ωB97M-V/SMD//B3LYP-D4 gives B-O bond cleavage in the borosilicate glass cluster model B(OH)₂-OSi(OH)₃ by HF together with HCl in aqueous solution (3 further explicit waters, etchant at 1 mol/L, its parts already together, associative path) (remark: this method missed its lab check) a free energy of the pre-reaction complex with respect to the isolated reactants at 25 °C of 21.3 kJ mol⁻¹.
r²SCAN+rVV10 predicts that the band of the W-O stretch of OH bonded to Ga and W (one mode per cell) at the reacting site after the step O-WF5* + H2O → O-WF4(OH)* + HF (earlier: WF6 binds at O-H and loses F as HF) on amorphous InGaZnO₄ with 6.9 OH/nm² (1.2 nm² cell) (remark: one small patch, and a learned potential made the glass; the product may have lower forms) has a d_avg of the bonds involved in the stretching mode of 2.093 Å, a longitudinal Cartesian force constant between the bonded atoms of 6.0 eV/Å² and a share of the assigned vibration in the band of 54 %.
HSE predicts that Ti on Hf's site next to Y on Hf's site in monoclinic HfO2 (space group P21/c) (in its lowest form at each charge) (remark: the pair may not be bound; the supercell may bias an open shell's anisotropy; not checked against measurements) has a lowest principal elastic dipole moment at charge -3 and EF = Ev (positive sign: defect expands the lattice) of 8.0 eV, a second-largest principal value of the elastic dipole tensor Pij at q = -3 with the Fermi level at the valence band edge (positive sign for expansion) of 11.3 eV and a largest eigenvalue of the defect force-dipole tensor at charge -3, with the Fermi level at the valence band edge (positive when the defect expands the lattice) of 24.2 eV.
r²SCAN on HSE06 geometries predicts that Y at the La position in A-lanthanum oxide (charge +1, spin 1/2, about C1 symmetry, nucleus: La with 7 O at 2.33 to 2.80 Å, 2.8 Å from the atom with the most spin) has a spin-up minus spin-down electron count in the atom's Voronoi cell of -0.006 electrons.